Computed values

DFT (LDA) gives ordered In0.25Ga0.25Al0.5As0.25P0.5Sb0.25 in Pm, No. 6 (2/2 superlattice) (remark: doubtful: it includes the strain energy of another functional's geometry) a formation energy from the elements of -0.3 eV per atom.
PBE+D3(BJ) predicts that a 2D sheet of ZrTe2 (zirconium(IV) telluride) (bilayer, 0° twist, Te over deeper-lying Te) has an a-axis lattice constant of 3.881 Å, a mean nearest-neighbour distance of 2.891 Å, a distance between the outermost atomic planes of 10.27 Å and a distance between the centres of the two layers of 6.603 Å.
PBE+D3 predicts that a sheet of GaS (two layers, turned 180°, S over Ga) has an ionization potential (IP) of 5.8 eV.
PBE+D3(BJ) gives a 2D sheet of GeScSbSe4 (double layer, interlayer rotation 180°, Se–Se eclipsed across the interface) an a-axis lattice constant of 3.865 Å, a mean nearest-neighbour distance of 2.673 Å, a distance between the outermost atomic planes of 23.29 Å and a distance between the centres of the two layers of 13.38 Å.
DFT (r2SCAN) gives a 2D sheet of PtSe2 (platinum(IV) selenide) (parallel bilayer, Se-on-Pt stacking) an ionization potential (IP) of 5.4 eV.
r2SCAN+D3(BJ) predicts that a 2D sheet of ordered In0.5Ga0.5S (double layer, interlayer rotation 180°, S–S eclipsed across the interface) (remark: doubtful) has an ionization potential (IP) of 6.0 eV.
DFT (r2SCAN) predicts that a 2D sheet of WS2 (tungsten(IV) sulfide) (180°-twisted bilayer, S-on-W stacking) has a CBM depth below vacuum of 4.0 eV.
PBE+D3(BJ) gives ordered W0.5Mo0.5S2 in P-6m2, No. 187 a low-frequency dielectric constant of 12.
DFT-PBE predicts that Li2Cu2TiS4 in I-42m (1 + 1 superlattice) has a V/N of 19 Å^3/atom.
DFT (LDA) gives ordered In0.5Al0.5Sb0.25As0.25P0.5 in Pmm2, No. 25 (2/2 superlattice) a formation energy from the elements of -0.3 eV per atom.
PBE+D3(BJ) gives a 2D sheet of SnSe2 (stannic selenide) (double layer, interlayer rotation 180°, Se–Se eclipsed across the interface) an a-axis lattice constant of 3.821 Å, a mean nearest-neighbour distance of 2.727 Å, a distance between the outermost atomic planes of 10.15 Å and a distance between the centres of the two layers of 6.942 Å.
DFT-PBEsol predicts that ordered ZnSe0.5S0.5 in Pmn2_1, No. 31 has a direction-averaged hole mass m_h (harmonic mean) of 0.325 m_e.